formula; symmetry; method; theoretical bandgap [eV]
AgGa₅Se₄S₄; P-42m; r²SCAN; 1.5
Sb₃AsTe₃; R3m; HSE06; 0.1